First-principles data

- an O vacancy with added 2 H near the interface of HfO2/SiO2 on Si0.75Ge0.25(001) strained to Si, 1.3 Å into the amorphous SiO2 from interface 1, the upper (001) face of Si0.75Ge0.25 against SiO2: HISS (remark: one site in one model; one charge is only metastable; the passivant doesn't stay bonded at the defect; its depth differs with its charge; the same calculation in HSE06 missed its lab check) +2/+1 CTL relative to the Si0.75Ge0.25 VBM 1.41 eV, +1/0 CTL relative to the Si0.75Ge0.25 VBM -3.63 eV